[DFT-r2SCAN] Ga2Ni2RuFeMn2 [#115]: atomic volume = 12.2 Å³ per atom